Calculated properties

According to PBEsol ΔSCF on HSE06 geometries, an O atom (bonded to 2 Si at 1.62 to 1.64 Å with an angle of 132°; 5.3 Å from the defect's centre; 1.6 Å into the amorphous SiO2 from the interface) at a regular Si-Si bond with added F (charge 0; spin moment 1 μB; 0.5 Å into the Si from the interface) in a stack of SiO₂ film on the Si(001) substrate in model 3 (remark: atoms' shifts narrowly missed their lab check; one small model of the interface; the passivant doesn't stay bonded at the defect; the named bond stays whole, and another breaks) has an O 1s binding-energy shift excluding final-state screening, vs. the same atom with no defect of -0.13 eV and a screening part of the defect-induced O 1s core-level shift (same atom, with vs. without the defect) of 0.05 eV.
According to r2SCAN ΔSCF on r2SCAN+rVV10 geometries, an O atom (bonded to C, and to Si of the surface) of intact adsorbed acetone on dried a-SiO₂ with strained, exposed Si atoms and 1.4 free OH groups per nm² (coverage 0.69 per nm²) (remark: not checked against measurements; one small patch, and a learned potential made the glass; the surface is metastable, as it has a lower form; at best metastable, as a reacted form is lower) has an initial-state part of the O 1s shift (relative to O bonded to C in gaseous acetone) of 3.60 eV.